Simulation summary

According to r²SCAN with HSE06 band edges, Li at an interstitial site in alpha-trisilicon tetranitride (best-case growth conditions for incorporation, μ_Li = -1.22 eV with the elemental standard state as zero) (remark: a lower state may be missing; not checked against measurements) has a formation energy E_f of the defect with charge +1 for a Fermi level at the top of the valence band of -2.35 eV and an energy of defect formation with the Fermi level at the gap centre of 0.71 eV.

At the r²SCAN + Boltzmann transport level, NiAl (CsCl-type) (111) plane, Ni-terminated, no roughness or adsorbates (primitive 2D unit cell of the surface) (remark: this method missed its lab check on pure metals) shows a surface diffuseness 1 − p (0 = fully specular) of 0.788, a surface-scattering contribution to the resistivity–thickness product per surface, thick-film limit of 12.44 μΩ cm nm, a pre-relaxation diffuseness 1 - p of electron scattering (0 if perfectly specular) of 0.792 and a Δρ·d per surface, thick-film limit, p = 0 of 15.79 μΩ cm nm.

According to r2SCAN, orthorhombic Rh2Si (rhodium silicide) (Pnma) (remark: not checked against measurements) has a ħ²ω_p² (Drude, E ∥ a) of 8.76 eV², a squared Drude plasma frequency (ħω_p)² along b of 8.26 eV² and a (ħω_p,c)² of 12.4 eV².

At the r²SCAN+rVV10//rev-vdW-DF2 level, Co(Me-amd) adsorbed on Si-terminated CoSi2(111) (Me-amd: N,N'-dimethylacetamidinate) (remark: the same calculation in rev-vdW-DF2 missed its lab check) shows an E_form using solid Co and CH4, NH3 and H2 gases as references of 3.11 eV.